Simulation summary

Within HSE03, an orthorhombic PtScGe(001) slab (space group Pnma, no. 62) (11.1 Å film) (remark: doubtful: it includes the strain energy of another functional's geometry) is found to have a surface energy of 1.84 J/m². Within HSE06 hybrid DFT, a neutral Pd vacancy (site 2 of 5) in tetragonal GaPd14Cr (space group P4/mmm, no. 123) (32-atom cell) (remark: doubtful) is found to have a net spin moment of the cell of 1.444 μB. Within GLLB-SC, a sheet of SnZnSSe (space group P3m1) (1 layer) is found to have a calculated smallest direct gap of 3.380 eV. The neutral Pt self-interstitial in tetragonal Au4Pt (space group I4/m, no. 87) (30-atom cell, Pt-rich) was studied in r2SCAN meta-GGA, where its formation energy equals 3.52 eV. a tetragonal NbYSi(100) slab (space group I4/mmm, no. 139) (5.9 Å film) was studied in DFT (PBEsol), where its work function equals 3.75 eV. The (010) surface of Au3InSbBi (space group P21/m) (6.1 Å film) was studied in HSE06 hybrid DFT (remark: doubtful), where its density of states within about 0.2 eV of the Fermi level equals 0.250 states/eV per atom. tetragonal Al3Fe4 (space group I4/mmm, no. 139) was studied in MACE-MPA-0 (machine-learned potential), where its bulk modulus equals 126 GPa. an orthorhombic SnCuAg2(100) slab (space group Pmmn, no. 59) (9.2 Å film) was studied in r2SCAN meta-GGA, where its mean distance to the nearest neighbour equals 2.793 Å, its distance between the film's outermost nuclei equals 7.140 Å and its shortest distance between two atoms equals 2.712 Å. A Ti-for-vanadium substitution in scheelite-type VScO4 (1 in 8) was studied in r2SCAN meta-GGA, where its lattice constant a equals 4.868 Å, its lattice constant c equals 10.59 Å, its mean distance from the doped site to its 4 nearest neighbours equals 1.836 Å and its change in volume per atom equals 0.418 %. monoclinic Zn2IrMg2 (space group C2/c, no. 15) was studied in DFT (PBEsol), where its elastic Debye temperature equals 302.7 K. Within DFT (PBEsol), trigonal ZnMo2 (space group P-3m1, no. 164) is found to have a volume of 14.8 Å³ per atom. Within HSE06 hybrid DFT, a neutral Nb-on-I antisite defect (1-fold site) in monoclinic NbOBrI2 (space group C2/m, no. 12) (30-atom cell) is found to have a calculated gap between filled and empty levels of 0.978 eV. The (010) surface of Mg6InGa5 (space group C2/m) (19.3 Å film) was studied in mTASK, where its work function equals 3.27 eV. The neutral Si self-interstitial in orthorhombic Si7C5Ge2 (space group Imm2, no. 44) (28-atom cell) was studied in r2SCAN meta-GGA, where its largest shift of a host atom equals 0.886 Å. a trigonal Mg2SrF6(11-20) slab (space group P-31m, no. 162) (5.2 Å film) was studied in HSEsol, where its ionization potential equals 10.01 eV. A Zn-for-In substitution in a sheet of ordered In0.5Ga0.5Te (1 in 9) was studied in r²SCAN+rVV10 (remark: doubtful: it includes the strain energy of another functional's geometry), where its substitution energy equals 0.86 eV.